a-Si3N4 with 4.3 NH2/nm² and 4.3 NH/nm², GeCl4 adsorbed, 1.16 nm² cell, gas at 10 Pa / transition-state theory on optB88-vdW//r²SCAN+rVV10 (remark: not checked against measurements; includes a surface proton's move; one patch of a glass that a learned potential made; the slab has a lower form) / log10 θeq of the intact molecule at 250 °C, neglecting reactions -2.6
Ru_Ni in NiSi(111) (Ni/Si-terminated, site depth 0.3 Å), axes b < a < c / rev-vdW-DF2 / h_Ru above the clean-surface top atomic plane -0.16 Å / deviation of the ruthenium atom from the regular lattice position 0.13 Å / minimum Ru–Si interatomic distance 2.30 Å / minimum Ru–Ni interatomic distance 2.70 Å / net charge on ruthenium (Bader partitioning) -0.93 e / maximum host-atom displacement 0.15 Å
GaN, Sb_N, net spin 1 μB at charge +1 and 0 μB at charge 0 / HISS (remark: this method missed its lab check) / (+/0) level relative to the valence band maximum 1.22 eV / (+/0) level's depth below the conduction band minimum 2.84 eV
bare rutile SnO2(110), ordered monolayer of the thiol C12H26S (R-SH → RS* + H*, R = dodecyl, H* on a surface anion), 2.33 molecules per nm², 1 per cell / r²SCAN+rVV10 on rev-vdW-DF2 geometries (remark: this kind of calculation missed its lab check; sensitive to the slab's thickness; such changes were mostly too negative) / coating-induced work function change Δφ from the vacuum level shift under flat-band conditions -1.15 eV
bare IrO2 (110) substrate, surface Ir atom (bonded to 6 O; 1.2 Å below the surface's top heavy atom; one of 6 alike) / PBEsol ΔSCF on r²SCAN+rVV10 geometries (remark: its lab check passed, but had no case like this; the thin slab distorts) / EB(Ir 4f7/2) − EB(substrate Ir 4f7/2) -0.16 eV
a 2-atom Co cluster on Cu(111), lowest form found, unreacted with the surface / RPBE (remark: the same calculation in r2SCAN+rVV10 missed its lab check) / island binding energy per atom with respect to well-separated adatoms (> 0 if bound) 0.28 eV / detachment energy of one atom to an isolated adatom 0.57 eV / E/atom above the bulk metal 1.67 eV / cluster binding energy per atom with respect to atoms in vacuum (> 0 if bound) 2.68 eV
the gas-phase reaction Sn(OH) → Sn + OH / a collision-limit estimate on ωB97M(2)//PBE0-D3(BJ) (remark: not checked against measurements; spin-orbit coupling is treated only roughly) / upper-limit estimate of log10(k∞ / s⁻¹) at T = 200 °C -23.8 / upper-limit estimate of log10(k∞ / s⁻¹) at T = 300 °C -17.1 / upper-limit estimate of log10(k∞ / s⁻¹) at T = 400 °C -12.3
Ni_Rh in the outermost atomic layer of Rh(100) / rev-vdW-DF2 (remark: run without spin, though it may be magnetic) / h_Ni above the clean-surface top atomic plane -0.11 Å / deviation of the nickel atom from the regular lattice position 0.11 Å / minimum Ni–Rh interatomic distance 2.56 Å / net charge on nickel (Bader partitioning) 0.12 e / maximum host-atom displacement 0.02 Å
amorphous SiO2 film surface with an areal OH density of 4.1/nm², reaction [C4H12NSi]* + Ru(cymene)(chd) → [C4H12NSi]Ru(cymene)* + chd (Ru(cymene)(chd) = (1,3-cyclohexadiene)(p-cymene)ruthenium) at a full inhibitor layer of bis(dimethylamino)dimethylsilane (bound by SiMe2(NMe2)2 + H* → SiC4H12N* + C2H7N; 2.1 per nm²), 1.45 nm² cell / optB88-vdW//r²SCAN+rVV10 (remark: not checked against measurements; a spectator ligand has slipped on or left its metal; one patch of a glass that a learned potential made; the slab has a lower form) / net reaction energy with reactants and products at infinite separation 2.37 eV
AlAs, Ir_Al / r²SCAN / nearest-neighbour Ir–As distance, charge state +2 2.40 Å / distance of the Ir atom from the lattice site, charge +2 0.06 Å / nearest-neighbour Ir–As distance, charge state +1 2.40 Å / distance of the Ir atom from the lattice site, charge +1 0.05 Å
YAl3N4 (space group Cm), Co on Al's site, an ordered alloy, on the 2a site with 4 N neighbours at a mean 1.96 Å / DD-RSH-CAM / nearest-neighbour Co–N distance, charge state +2 1.90 Å / distance of the Co atom from the lattice site, charge +2 0.11 Å / nearest-neighbour Co–N distance, charge state 0 1.95 Å / distance of the Co atom from the lattice site, charge 0 0.04 Å / nearest-neighbour Co–N distance, charge state -1 2.09 Å / distance of the Co atom from the lattice site, charge -1 0.01 Å
O-vacancy defect near the SiO2–4H-SiC(1-100) interface, 5.5 Å into the amorphous SiO2 from interface 2, at a site bonded to 2 Si / HSE (remark: one site in one model) / net spin polarization N↑ − N↓ in charge state +2 0.00 μ_B / d(Si–Si), shortest across the vacancy in the +2 charge state 4.39 Å